YCu6Sb [P4/mmm]
functional: r2SCAN
density of states within about 0.2 eV of the Fermi level: 0.448 states/eV per atom

La3GaC [Pm-3m]
functional: HSE06
volume: 28.1 Å³/atom

Ti2PtNiGe2 [R3m]
functional: HSE06
formation energy: -0.88 eV/atom

AlYZn4 [P6/mmm]
functional: AM05
formation energy: -0.27 eV/atom